Simulation summary

rutile TiO2 with 3 Hf for Ti in 8 formula units (one quasi-random cell, stress-free, space group Imm2, the ideal rutile cell's axes a ≤ b, single domain at 0 K and fixed strain) was studied in DFT (PBEsol) (remark: the same calculation in r2SCAN+rVV10 missed its lab check; the cell is polar, so this may be a frozen ferroelectric's response; undoped rutile TiO2 comes out much too soft), where its secant permittivity along c between ±1 MV/cm equals 85.3, its P_ind along c (E = 1 MV/cm) equals 7.46 μC cm⁻² and its energy stored per unit volume in a 1 MV/cm field parallel to c equals 3.72 J/cm³.
Within DFT (LDA), perovskite-phase LaScO3 (monodomain epitaxial (111) film, misfit strain -2%, P21/c symmetry, a ≤ b ≤ c in pseudocubic notation, at 0 K and constant strain) (remark: not checked against measurements) is found to have an out-of-plane ε_r between E = −1 and +1 MV/cm of 28.0, an out-of-plane induced polarization at 1 MV/cm of 2.39 μC cm⁻² and an energy stored per unit volume at a through-thickness field of 1 MV/cm of 1.19 J/cm³.
Within DFT (LDA), perovskite-phase CaZrO3 (monodomain epitaxial (111) film, misfit strain +2%, P21/c symmetry, a ≤ b ≤ c in pseudocubic notation, at 0 K and constant strain) (remark: not checked against measurements) is found to have an out-of-plane ε_r between E = −1 and +1 MV/cm of 42.0, an out-of-plane induced polarization at 1 MV/cm of 3.63 μC cm⁻² and an energy stored per unit volume at a through-thickness field of 1 MV/cm of 1.81 J/cm³.
aluminum-doped TiO2 anatase (4 Al in place of titanium and 2 vacant oxygen sites in 8 formula units) (most stable ordering identified (P1), optimized at zero stress, undistorted anatase axes labeled so that a ≤ b, single-domain state at 0 K and fixed strain) was studied in r2SCAN+rVV10 with PBEsol's Born charges and ε∞ (remark: this method missed its lab check; the anatase cell is probably only metastable; the anatase cell is partly reconstructed), where its secant permittivity along b between ±1 MV/cm equals 20.4, its induced polarization along b at 1 MV/cm (stiffer sense) equals 1.65 μC cm⁻², its charged energy density for a b-axis field of 1 MV/cm with the dielectrically stiffer polarity equals 0.83 J/cm³, its induced polarization along b at 1 MV/cm for the field polarity with the larger response equals 1.80 μC cm⁻² and its dielectric energy density at 1 MV/cm applied in the more easily polarised sense of the b axis equals 0.90 J/cm³.
Within r2SCAN+rVV10 with PBEsol's Born charges and ε∞, rutile TiO2 ((110) film strained 50% of the way to the lattice of RuO2, space group Cmm2, the ideal rutile cell's axes a ≤ b, single domain at 0 K and fixed strain) (remark: this method missed its lab check; functionals disagree on how polar it is; the cell is polar, so this may be a frozen ferroelectric's response; undoped rutile TiO2 comes out much too soft) is found to have an out-of-plane ε_r between E = −1 and +1 MV/cm of 286, an out-of-plane induced polarization at 1 MV/cm of 25.27 μC cm⁻² and an energy stored per unit volume at a through-thickness field of 1 MV/cm of 9.12 J/cm³.
Within DFT (LDA), perovskite SrHfO3 with 1 La for Sr and 1 N for O in 8 formula units (lowest arrangement found, stress-free, space group Pm, pseudocubic axes a ≤ b ≤ c, single domain at 0 K and fixed strain) (remark: not checked against measurements) is found to have a secant permittivity along c between ±1 MV/cm of 31.4, a P_ind along c (E = 1 MV/cm) of 2.69 μC cm⁻² and an energy stored per unit volume in a 1 MV/cm field parallel to c of 1.35 J/cm³.
Within DFT (PBEsol), perovskite-phase CaTiO3 (Pnma (No. 62), zero-stress lattice, pseudocubic setting a ≤ b ≤ c, mechanically clamped single domain at 0 K) (remark: the same calculation in r2SCAN+rVV10 missed its lab check; the soft mode is very sensitive to the pseudopotentials; its symmetry isn't settled; r2SCAN+rVV10 overestimates undoped CaTiO3's permittivity) is found to have a secant permittivity along c between ±1 MV/cm of 208, a P_ind along c (E = 1 MV/cm) of 18.33 μC cm⁻² and an energy stored per unit volume in a 1 MV/cm field parallel to c of 5.11 J/cm³.
Within DFT (LDA), rutile TiO2 with 1 Ti replaced by Al and 1 by Ta in a supercell of 8 formula units (lowest-energy configuration found, (110) film coherently strained to RuO2, space group Cm, ideal rutile axes with a ≤ b, single domain at 0 K and constant strain) (remark: the same calculation in r2SCAN+rVV10 missed its lab check; for one orientation of the dopants; seems to include a switch that may be irreversible; the cell is polar, so this may be a frozen ferroelectric's response; undoped rutile TiO2 comes out much too soft) is found to have an out-of-plane ε_r between E = −1 and +1 MV/cm of 188, an induced polarization along the film normal at E = 1 MV/cm (stiffer bias polarity) of 9.75 μC cm⁻² and an out-of-plane energy storage density at 1 MV/cm (stiffer polarity) of 5.06 J/cm³.